First-principles data

SrSiN2 in I-42d was studied in WC, where its hole eff. mass (directional harmonic avg.) equals 1.318 m0.

PtAl5 in P-3m1 was studied in PET-OMat-S (machine-learned potential), where its Hill shear modulus equals 20.23 GPa, its Young's modulus E in the Hill approximation equals 56.52 GPa, its C11 equals 102.7 GPa, its C12 equals 73.49 GPa, its C13 equals 83.91 GPa and its C33 equals 166.9 GPa.

Mg2Zr2Cd in I4/mmm (at the lattice parameters of Mg2Zr2Zn) was studied in DFT (PBEsol), where its density of states within about 0.2 eV of the Fermi energy equals 0.816 states/eV per atom.

Within DFT (PBEsol), ordered W0.4Mo0.6 in R-3m is found to have a density of states within about 0.2 eV of the Fermi energy of 0.529 states/eV per atom.

Within EAM (force field), Au6Ag in P4/mmm is found to have a lowest optical-branch frequency at the BZ center (negative for an imaginary mode) of 51.33 cm^-1.

Within TPSS, HfAu2 in I4/mmm (at the lattice parameters of TiAu2) is found to have a density of states within about 0.2 eV of the Fermi energy of 0.441 states/eV per atom and an average v_F of 2.941 10⁵ m/s.

Ba2CaAl in P4/mmm was studied in HSE06 hybrid DFT, where its density of states within about 0.2 eV of the Fermi energy equals 0.634 states/eV per atom and its average v_F equals 3.803 10⁵ m/s.

ordered Zr1.5Ti0.5Pd in Amm2 was studied in r2SCAN meta-GGA, where its density of states within about 0.4 eV of the Fermi energy equals 0.704 states/eV per atom, its maximum phonon frequency at Γ (simulation cell) equals 245.2 cm^-1 and its excess enthalpy over a mechanical mixture of I4/mmm Zr2Pd and I4/mmm Ti2Pd equals 27.32 meV per atom.

Within GFN1-xTB (tight binding), ε-Ti2N in P42/mnm (-3% biaxial strain in the (110) plane, other dimensions held) is found to have a lowest optical-branch frequency at the BZ center (negative for an imaginary mode) of -153.1 cm^-1.

Within r2SCAN meta-GGA, ordered Ca2SnSe0.5S3.5 in Pm is found to have a cell length a of 7.139 Å, a b-axis length of 3.966 Å, a c of 11.51 Å, a crystal density of 3.572 g cm⁻³, an average nearest-neighbor distance of 2.638 Å and a lattice angle β of the conventional cell of 90.04 °.

LuPd4In in F-43m was studied in PBEsol+DMFT, where its calculated E_gap equals 0.0 eV.

Mg6GaSn in P4/mmm was studied in HSE06 hybrid DFT, where its bulk modulus B_0 equals 45 GPa.